| formula | symmetry | method | band gap Eg including spin-orbit coupling (r2SCAN) [eV] |
|---|---|---|---|
| CaNa2O4Zr | P2/m | r²SCAN with spin–orbit coupling | 4.03 |